r2SCAN+SOC predicts that a (100)-oriented surface of Sc2In2GaN5 (scandium indium gallium nitride) [#12] (4.6 Å film) has a surface energy of 2.61 J/m2.